DFT results

At the transition-state theory on optB88-vdW//r²SCAN+rVV10 level, tetrakis(dimethylamido)hafnium adsorbed on a full inhibitor layer of diethyl disulfide (bound by Et2S2 → 2 C2H5S*; 2.7 per nm²), less one molecule per cell, on bare W(110) (1.48 nm² cell) (remark: not checked against measurements; with estimated vibrations) shows a Arrhenius activation energy of molecular desorption (250 °C) of 1.02 eV, a log10 of the rate constant of molecular desorption in s⁻¹ (150 °C) of 6.9, a log10 of the rate constant of molecular desorption in s⁻¹ (250 °C) of 9.3 and a log10 of the rate constant of molecular desorption in s⁻¹ (350 °C) of 10.8.

At the optB88-vdW//r²SCAN+rVV10 level, the reaction O-[C3H9Si]* + Co(iPr-amd)2 → O-Co(iPr-amd)* + [C3H9Si]iPr-amd (Co(iPr-amd)2 = bis(N,N'-diisopropylacetamidinato)cobalt) at a full inhibitor layer of (dimethylamino)trimethylsilane (bound by SiMe3(NMe2) + H* → SiC3H9* + C2H7N; 2.8 per nm²) on amorphous SiO2 with 4.1 OH per 100 Å² of surface (1.45 nm² supercell) (remark: not checked against measurements; its electronic state is in doubt; one patch of a glass that a learned potential made; the slab has a lower form) shows a reaction energy (from the separated reactants to the separated products) of 1.13 eV.